Calculated properties

We ran PET-OMat-S+D3(BJ) (machine-learned potential) on In₃GaSe₂S₂ in P3m1 and found that its ΔHf is -0.55 eV per atom.
We ran PET-MAD-S 1.6 (machine-learned potential) on Mg₄S₂SeTe in Pm and found that its ΔHf is -1.45 eV per atom.